Computed values

PBE gives Si2GeO6 (space group C222) a V/N of 15.1 Å^3/atom.